DFT results

compound  space group  system  method  remark  result
hexagonal Y4InSnC2  P-6m2, No. 187  (11-20) surface, 7.1 Å slab  vdW-DF2  doubtful: it includes the strain energy of another functional's geometry  γ_surf 1.11 J m⁻²
trigonal In2Ga2AsSb3  P3m1, No. 156  (11-20) surface, 11.0 Å slab  PBEsol  -  EA 4.06 eV
tetragonal Cs4CrTe4  I-42m, No. 121  (110) surface, 10.6 Å slab  r²SCAN  -  EA 3.03 eV
tetragonal Pt5PbSi  P4/mmm, No. 123  -  r2SCAN+rVV10+SOC  -  DOS near E_F (about ±0.4 eV) 0.219 states/eV per atom
orthorhombic Fe2CoNi5  Cmmm, No. 65  -  optB88-vdW  -  calculated bandgap energy 0.00 eV
orthorhombic Nb3SiN  Cmcm, No. 63  neutral vacant nitrogen site, cell size N_atoms = 30  HSE12s  -  DOS near E_F (about ±0.4 eV) 0.364 states/eV per atom
CdI2-type ZrTe2  -  hafnium on the zirconium site, 1 out of 9  r2SCAN+rVV10  doubtful: it includes the strain energy of another functional's geometry  ΔE_sub 0.24 eV
Lu2Ge2O7  C2/m  -  r²SCAN  -  conduction-band effective mass 0.41 m_0